H-terminated Si(100)-(2×1), one H per surface dimer atom, reaction Mo(MeCp)(CO)2(NO) → MoC8H7NO3* (in which the surface's Si-Si bond parts; Mo(MeCp)(CO)2(NO) = dicarbonyl(methylcyclopentadienyl)(nitrosyl)molybdenum), lateral cell area: 1.18 nm² by rev-vdW-DF2//r2SCAN+rVV10 (remark: r2SCAN+rVV10 missed its lab check on barriers; a higher saddle may lie on the way) → E_a from the adsorbed state 2.41 eV, TS energy relative to separated reactants 1.88 eV
amorphous SiO2 with 4.1 OH per nm², reaction OH* + iPrOH → OiPr* + H2O (iPrOH = isopropanol), 1.45 nm² cell by rev-vdW-DF2//r2SCAN+rVV10 (remark: r2SCAN+rVV10 missed its lab check on barriers; one patch of a glass that a learned potential made; the slab has a lower form) → E_a from the adsorbed state 1.44 eV, TS energy relative to separated reactants 0.39 eV
clean Ru(0001), reaction Ta(NtBu)(NMe2)3 → Ta(NMe2)3* + NtBu* (Ta(NtBu)(NMe2)3 = (tert-butylimido)tris(dimethylamido)tantalum), lateral cell area: 1.01 nm² by RPBE//r2SCAN+rVV10 (remark: r2SCAN+rVV10 missed its lab check on barriers; crowded by its periodic images) → E_a from the adsorbed state 0.97 eV, TS energy relative to separated reactants 1.73 eV
hydroxylated (0001) surface of α-Al2O3 with a bridging OH density of 15.3 nm⁻², reaction O-H* + Ru(EtCp)2 → O-Ru(EtCp)* + EtCpH (first ligand exchange), 1.37 nm² slab cell by HSE06-D3(BJ)//r2SCAN+rVV10 (remark: r2SCAN+rVV10 missed its lab check on barriers) → activation barrier from the adsorbed state 3.91 eV, transition state energy with respect to the isolated reactants 2.74 eV, E_a,rev (from adsorbed products) 0.58 eV